alpha-quartz SiO$_2$(0001) bearing 9.7 geminal silanol groups per square nanometer, C atom (in C12H31N4W; bonded to N and 3 C; one of 2 alike) of reacted W(NtBu)2(NMe2)2 (turned into C12H31N4W (with H from the slab, on O)), at a coverage of 0.70/nm² by PBEsol ΔSCF on r2SCAN+rVV10 geometries (remark: its lab check passed, but had no case like this; other products may be lower) → BE(C 1s) relative to E$_{vac}$ of the surface prior to adsorption (single-line experimental calibration) 291.34 eV
clean (0001) face of Al$_2$O$_3$ in the alpha phase, C atom (in C2H7Si; bonded to 3 H and Si; one of 2 alike) of reacted SiHMe3 (split into C2H7Si (on Al and O) and CH3 (on Al)), at a coverage of 0.73/nm² by HSE06 ΔSCF on r2SCAN+rVV10 geometries (remark: its lab check passed, but had no case like this; other products may be lower) → BE(C 1s) relative to E$_{vac}$ of the surface prior to adsorption (single-line experimental calibration) 289.36 eV
adsorbate-free Ru (0001) facet, C atom (in C6H18N3Si; bonded to 3 H and N; C-N 1.45 Å) of reacted SiH(NMe2)3 (split into C6H18N3Si (on Ru) and H (on Ru)), at a coverage of 0.99/nm² by PBEsol ΔSCF on r2SCAN+rVV10 geometries (remark: its lab check passed, but had no case like this; other products may be lower; the hole is probably overscreened in this small cell) → C 1s core-level binding energy (CLBE, Fermi-level reference, aligned to one measured peak) 285.41 eV
clean Si(100)-p(2×2) surface with asymmetric dimers, C atom (bonded to 3 H and Al) of intact adsorbed AlHMe2, at a coverage of 0.85/nm² by r2SCAN ΔSCF on r2SCAN+rVV10 geometries (remark: its lab check passed, but had no case like this; at best metastable, as a reacted form is lower) → BE(C 1s) relative to E$_{vac}$ of the surface prior to adsorption (single-line experimental calibration) 289.10 eV
hydroxylated monoclinic HfO2(-111), with 2.3 terminal OH and 2.3 bridging OH per nm², C atom (bonded to 3 H and In, and to Hf of the surface) of intact adsorbed InMe3, coverage 0.76 per nm² by HSE06 ΔSCF on r2SCAN+rVV10 geometries (remark: its lab check passed, but had no case like this) → BE(C 1s) relative to E$_{vac}$ of the surface prior to adsorption (single-line experimental calibration) 288.51 eV
adsorbate-free Mo (110) facet, C atom (bonded to 3 H and N; one of 8 alike) of intact adsorbed Zr(NMe2)4, at a coverage of 0.89/nm² by PBEsol ΔSCF on r2SCAN+rVV10 geometries (remark: its lab check passed, but had no case like this) → C 1s core-level binding energy (CLBE, Fermi-level reference, aligned to one measured peak) 285.52 eV
bare amorphous InGaZnO$_4$ substrate, C atom (bonded to 3 H and C) of intact adsorbed acetic acid, at a coverage of 0.86/nm² by r2SCAN ΔSCF on r2SCAN+rVV10 geometries (remark: its lab check passed, but had no case like this; one small patch, and a learned potential made the glass; at best metastable, as a reacted form is lower) → BE(C 1s) relative to E$_{vac}$ of the surface prior to adsorption (single-line experimental calibration) 291.12 eV